DFT results

When a neutral Pt vacancy (site 1 of 3) in Ga3PdPt4Sr2 (space group P-4m2, no. 115) (periodic cell with 30 atoms) is calculated with HSE06, the DOS near E_F (about ±0.4 eV) is 0.369 states/eV per atom.

When Al3Rh (space group P63/mmc, no. 194) is calculated with PBEsol (remark: without LO-TO splitting), the highest phonon wavenumber at q = 0 (without LO–TO splitting) is 388 1/cm.

When a Ni dopant on a Pt site in Cu4PtLa (space group P-6m2, no. 187) (substituted fraction x = 1/6) is calculated with SevenNet-l3i5 (machine-learned potential), the ΔE_sub is 0.95 eV.

We ran PBEsol+D3(BJ) on a P dopant on a N site (4-fold site) in Ca3Li4Si2N6 (space group C2/m, no. 12) (substituted fraction x = 1/12) and found that its theoretical max. energy gap near E_F is 2.001 eV and its theoretical HOMO-LUMO energy gap ΔE_HL is 2.001 eV.

We ran r2SCAN on Pt8V(110) surface (space group I4/mmm, no. 139) (thickness t = 5.9 Å) and found that its surface energy σ is 1.87 J/m2.

When Zn2Ti3N(001) surface (space group P4132, no. 213) (thickness t = 10.1 Å) is calculated with LDA (remark: doubtful: it includes the strain energy of another functional's geometry), the surface energy σ is 2.51 J/m2.

We ran HSEsol on Mg3SrBa2O6 (space group C2, no. 5) (remark: doubtful) and found that its hole eff. mass (directional harmonic avg.) is 3.093 m_e.

We ran r2SCAN on a Ni dopant on a Cu site in WCuO3F2 (space group P21/m, no. 11) (substituted fraction x = 1/4) and found that its total spin moment per cell is 5 μ_B and its max. atomic spin moment m_s is 1.732 μ_B.

We ran PBEsol on Ni2LaGeSb (space group P4/nmm, no. 129) and found that its formation energy is -0.78 eV atom⁻¹.

We ran HSE06 on Ni3Rh2(10-11) surface (space group R-3m, no. 166) (thickness t = 4.5 Å) and found that its theoretical bandgap is 0.00 eV.

When a neutral Ti vacancy in Al5CoTi (space group P4/mmm, no. 123) (28 atoms per supercell, pure elements as reference) is calculated with HSE06 (remark: doubtful: it includes the strain energy of another functional's geometry), the formation energy is 1.69 eV.

We ran HSE06 on the (010) surface of BaCo2Ga5 (space group Immm) (6.9 Å film) (remark: doubtful) and found that its DOS near E_F (about ±0.2 eV) is 0.320 states/eV per atom.

We ran HSE12 on ZrTiCrN3(110) surface (space group I4mm, no. 107) (thickness t = 8.7 Å) (remark: doubtful: this k-mesh is coarse for a metal) and found that its work function φ is 2.40 eV.

We ran r2SCAN on a neutral O vacancy in Ni3CaO4 (space group Pm-3n, no. 223) (32 atoms per supercell, pure elements as reference) and found that its formation energy is 4.48 eV.

We ran PBEsol on In8Mg(001) surface (space group I4/mmm, no. 139) (thickness t = 9.8 Å) (remark: doubtful) and found that its surface energy σ is 0.41 J/m2.

When a neutral Al vacancy in AlPt2Mg (space group P4/mmm, no. 123) (32 atoms per supercell, pure elements as reference) is calculated with r2SCAN, the formation energy is 1.94 eV.

We ran r2SCAN on Ca substituting for Na in NaAgF4 (space group Fmmm) (1 in 4) and found that its max. atomic spin moment m_s is 0.146 μ_B.

When Ga5InTeS5 (space group Cm, no. 8) is calculated with r2SCAN+D3(BJ), the hole eff. mass (directional harmonic avg.) is 0.469 m_e.

We ran r2SCAN+rVV10 on a neutral Co antisite on the P site in CoPTe (space group Pmn21, no. 31) (24 atoms per supercell, pure elements as reference) (remark: doubtful: it includes the strain energy of another functional's geometry) and found that its formation energy is 2.91 eV.

When Al3Co2RhHf3(10-10) surface (space group P-62m, no. 189) (thickness t = 11.9 Å) is calculated with HSE06, the DOS near E_F (about ±0.2 eV) is 0.523 states/eV per atom.

We ran HSE06+D3(BJ) on Pt5Se6Te4 (space group P-3m1, no. 164) and found that its DOS near E_F (about ±0.4 eV) is 0.255 states/eV per atom.

We ran HISS on In2Ni2Ca(100) surface (space group I4/mmm, no. 139) (thickness t = 6.5 Å) (remark: doubtful: it includes the strain energy of another functional's geometry) and found that its surface energy σ is 0.95 J/m2.

We ran rev-vdW-DF2 on SnHf3S4Se2Te2 (space group Cm, no. 8) and found that its DOS near E_F (about ±0.4 eV) is 0.220 states/eV per atom and its E_mix (ref. Hf2S2SeTe and Sn2S2SeTe, both Pm) is 19.82 meV per atom.

We ran PET-OMat-S (machine-learned potential) on Gd2Nb2PO7 (space group P1) (far pair) and found that its pair interaction energy E_int (negative values indicate attraction) is -1.666 eV.